Calculated properties

1. tetragonal Ga5 In1 Sn1 (space group #123): r2SCAN meta-GGA density of states at the Fermi level with spin-orbit coupling 0.41 per eV per atom
2. orthorhombic Bi2 Sc5 Sn2 (space group #64): r2SCAN meta-GGA Vzz(Sn) 10.1 ×10²¹ V/m², Sn-site field-gradient asymmetry parameter 0.09, Vzz(Bi) -11.1 ×10²¹ V/m², Bi-site field-gradient asymmetry parameter 0.68, size of the Bi NMR quadrupolar coupling CQ 114 MHz, highest pure quadrupole resonance frequency of bismuth 18.2 MHz
3. hexagonal Mg2 Sc1 Zn6 (space group #191): r2SCAN meta-GGA (remark: metallic, and in good metals electrons carry most of the heat) bulk modulus divided by modulus of rigidity 1.94, longitudinal sound velocity vL 4.75 km s⁻¹, speed of sound (transverse waves) 2.62 km s⁻¹, mean sound speed 2.92 km s⁻¹, ΘD 341 K, glass limit of κ_lat 0.85 W/(m·K)
4. tetragonal Mn3 Pt12 Si1 (space group #123): r2SCAN meta-GGA net magnetization 0.69 T, P(EF) 14 %
5. CsCrPuS3 (space group Cmcm): r²SCAN+rVV10 Cr local moment 3.31 μ_B, Pu local moment 4.68 μ_B
6. tetragonal Fe1 Rh1 Se2 (space group #115): r²SCAN+rVV10 minimum Fe–Se interatomic distance 2.45 Å, minimum Rh–Se interatomic distance 2.45 Å
7. rhombohedral Se2 Sn1 (space group #166): GW (G0W0@r²SCAN) calculated E_gap 1.15 eV; vs expt.: Se2 Sn1 (CdI2 type, P-3m1): band gap 1.03 eV (single crystal, 77 K, indirect, forbidden transitions, phonon energy ignored, optical absorption edge)
8. Hf3In4 (space group P4/mbm): r2SCAN meta-GGA density of electronic states at εF 0.70 per eV per atom
9. trigonal Cu1 Ga6 Pd2 (space group #164): r2SCAN meta-GGA ρ × λ (worst axis) 14.4 ×10⁻¹⁶ Ω m²
10. monoclinic Ir1 O4 Rb1 (space group #15): r²SCAN shifted to the HSE06 gap calculated absorption onset energy minus bandgap 0.14 eV, direct optical absorption onset E_onset at 10 μm⁻¹ 3.08 eV, coefficient of direct absorption for 589 nm light 2.4 per μm, ideal solar cell efficiency η (thickness L = 0.5 μm, direct absorption) 16.8 %
11. orthorhombic Al1 O1 Zr3 (space group #63): r2SCAN meta-GGA ρ × λ (worst axis) 54.8 ×10⁻¹⁶ Ω m²
12. VNiAl2 (space group P4/mmm): r2SCAN meta-GGA Drude plasma frequency 3.25 eV, r.m.s. Fermi speed 3.78 ×10⁵ m/s, product of resistivity and mean free path 18.4 ×10⁻¹⁶ Ω m², ωp,min 3.19 eV, largest principal value of ωp 3.36 eV, best-axis ρλ 18.2 ×10⁻¹⁶ Ω m²
13. Ca2In2O5 (space group Pnma): r2SCAN meta-GGA average Ca Bader charge 1.58 e, average In Bader charge 1.86 e, average O Bader charge -1.38 e
14. hexagonal N2 Se1 Sn1 Ti4 (space group #187): r2SCAN meta-GGA average QTAIM atomic volume of Ti 9.6 Å³, average QTAIM atomic volume of Sn 26.5 Å³, average QTAIM atomic volume of N 12.2 Å³, average QTAIM atomic volume of Se 21.2 Å³
15. tetragonal Au1 Cu1 Pd2 (space group #123): r2SCAN meta-GGA absorption cross section per particle volume (C_abs/V) for a small sphere immersed in water, 400 to 700 nm 21 μm²/μm³, absorption cross section per particle volume (C_abs/V) for a small sphere immersed in water, 700 to 1350 nm 4.8 μm²/μm³
16. orthorhombic F2 Ga2 O4 Si1 (space group #62): r2SCAN meta-GGA ΔHf -2.65 eV atom⁻¹
17. rhombohedral Ca4 Cd1 Te5 (space group #166): r²SCAN+rVV10 average QTAIM atomic volume of Ca 14.7 Å³, average QTAIM atomic volume of Cd 20.0 Å³, average QTAIM atomic volume of Te 46.5 Å³
18. rhombohedral Au3 Ga7 In1 (space group #167): r2SCAN meta-GGA average QTAIM atomic volume of Au 23.8 Å³, average QTAIM atomic volume of In 22.3 Å³, average QTAIM atomic volume of Ga 16.2 Å³
19. orthorhombic K2 S5 Th2 (space group #64): r²SCAN+SOC spin-orbit-induced spin splitting in the valence band 0.00 meV, valence-band linear Rashba/Dresselhaus spin-splitting coefficient 0.00 eV Å, conduction-band spin splitting 0.00 meV, SOC-induced spin-splitting parameter α (conduction band) 0.00 eV Å
20. Zr2Zn3Al (space group Pmm2): r2SCAN meta-GGA average Zr Bader charge 1.31 e, average Zn Bader charge -0.96 e, average Al Bader charge 0.27 e
21. trigonal Au2 Ga2 Mg1 Y1 (space group #164): r2SCAN meta-GGA imaginary part of the dielectric constant due to interband transitions at 0.5 eV 37, imaginary part of the dielectric constant due to interband transitions at 0.75 eV 38, imaginary part of the dielectric constant due to interband transitions at 1 eV 41, imaginary part of the dielectric constant due to interband transitions at 1.25 eV 18, imaginary part of the dielectric constant due to interband transitions at 1.5 eV 14, imaginary part of the dielectric constant due to interband transitions at 2 eV 7.9
22. rhombohedral Ir1 Ta3 V8 (space group #160): r2SCAN meta-GGA unscreened Drude plasma energy 3.35 eV, minimum principal-axis bare plasma energy ħω_p,min 3.23 eV, lowest plasmon energy 21.29 eV, solar energy absorption of an opaque layer 38 %, daylight transmittance of a 10 nm film 13 %, width of the photon-energy range with hyperbolic dispersion 0.00 eV
23. rhombohedral Cl6 Pb2 V1 (space group #148): r²SCAN+U+rVV10 modulus of the V atomic spin moment with SO coupling 2.44 μ_B
24. monoclinic Ba1 Bi2 (space group #11): r²SCAN+rVV10 bulk modulus 32 GPa
25. LaAu4In3 (space group R-3m): r2SCAN meta-GGA minimum Au–In interatomic distance 2.80 Å, minimum La–Au interatomic distance 3.16 Å
26. Hg3ZrSe2Br6 (space group P21/c): r²SCAN+rVV10 centroid of the occupied Br 4p PDOS (E_VBM = 0) -1.62 eV
27. monoclinic Al2 O6 Sr1 Ti1 (space group #15): HSE06 hybrid DFT calculated min. direct gap 5.88 eV, bandgap calculated with spin–orbit coupling (SOC) 5.80 eV
28. orthorhombic Cu5 Pt6 Rh1 (space group #71): r2SCAN meta-GGA CIE 1976 lightness 87, CIE a* 0.00, CIELAB b* 5, C* value in CIELAB color space 5
29. cubic Fr2 H6 Pt1 (space group #225): r2SCAN meta-GGA calculated min. direct gap 4.24 eV, bandgap calculated with spin–orbit coupling (SOC) 4.18 eV, calculated minimum direct band gap with spin-orbit coupling 4.18 eV
30. orthorhombic Mg1 Sb2 Sn2 (space group #36): r²SCAN+rVV10 ΔHf -0.03 eV atom⁻¹
31. orthorhombic Co1 F8 Na1 Ni2 (space group #65): r²SCAN+U m*h,a 12 m_0, mh* along b 20 m_0
32. monoclinic At4 Na1 Y1 (space group #10): r²SCAN shifted to the HSE06 gap+SOC n∞ 2.23, optical dielectric constant 4.96, index of refraction at 589 nm 2.43, long-wavelength birefringence 0.068, birefringence (λ = 589 nm) 0.162, direct optical absorption onset E_onset at 1 μm⁻¹ 2.07 eV